Task: estimate the PET-OMat-S (machine-learned potential) result for Al1 Ga2 N4 Sc1 (space group No. 111) (under biaxial strain of -2.4% in the (100) plane, other dimensions fixed).
Answer: strain energy 16.10 meV atom⁻¹ and mean in-plane normal stress in the tension-positive convention -9.276 GPa

Task: estimate the r2SCAN meta-GGA result for Co1 Ir3 Sb4 Te4 (space group No. 146) (+2.4% (0001) biaxial strain).
Answer: strain energy 18.19 meV atom⁻¹ and mean in-plane normal stress in the tension-positive convention 5.269 GPa

Q: What does MEAM (force field) give for FeCoNi2 (space group P4/mmm) (+1% biaxial strain in the (001) plane)?
A: The strain energy is 2.036 meV atom⁻¹ and the mean in-plane normal stress in the tension-positive convention is 2.854 GPa.

Q: What does MEAM (force field) give for Mn (space group R-3m) (+2% biaxial strain in the (0001) plane, other dimensions held)?
A: The strain energy is 9.072 meV atom⁻¹ and the mean in-plane normal stress in the tension-positive convention is 5.494 GPa.

Task: estimate the DFT (PBEsol) result for As2 Ga3 In1 Sb2 (space group No. 160) (under biaxial strain of +3% in the (11-20) plane, other dimensions fixed).
Answer: strain energy 18.86 meV atom⁻¹ and mean in-plane normal stress in the tension-positive convention 3.435 GPa

Q: What does WC give for Al6Si5 (space group R-3c) (-1.6% biaxial strain in the (0001) plane)?
A: The strain energy is 4.902 meV atom⁻¹ and the mean in-plane normal stress in the tension-positive convention is -2.591 GPa.

Q: What does SCAN+rVV10 give for wurtzite SiC (+2.4% strain along [1-100], no Poisson relaxation)?
A: The strain energy is 9.535 meV atom⁻¹ and the stress along the uniaxial loading direction (positive for tension) is 12.26 GPa.

Task: estimate the rev-vdW-DF2 result for Ba1 Cu2 Ge1 Se4 (space group No. 23) (-1.5% (001) biaxial strain).
Answer: strain energy 2.484 meV atom⁻¹ and mean in-plane normal stress in the tension-positive convention -0.974 GPa

Q: What does PET-MAD-S 1.6+D3(BJ) (machine-learned potential) give for S1 Te1 W1 (space group No. 160) (under biaxial strain of -1.5% in the (0001) plane, other dimensions fixed)?
A: The strain energy is 6.773 meV atom⁻¹ and the mean in-plane normal stress in the tension-positive convention is -3.593 GPa.

Task: estimate the SevenNet-0 (machine-learned potential) result for Pb5 Se4 Te1 (space group No. 166) (+1% (0001) biaxial strain).
Answer: strain energy 0.844 meV atom⁻¹ and mean in-plane normal stress in the tension-positive convention 0.431 GPa

Task: estimate the r2SCAN meta-GGA result for Si3Ge7 (space group R3m) (-2% biaxial strain in the (0001) plane).
Answer: strain energy 11.31 meV atom⁻¹ and mean in-plane normal stress in the tension-positive convention -4.281 GPa

Task: estimate the r²SCAN+D4 result for Ac1 Cu1 O1 Te1 (space group No. 129) (+2% (001) biaxial strain).
Answer: strain energy 6.239 meV atom⁻¹ and mean in-plane normal stress in the tension-positive convention 2.281 GPa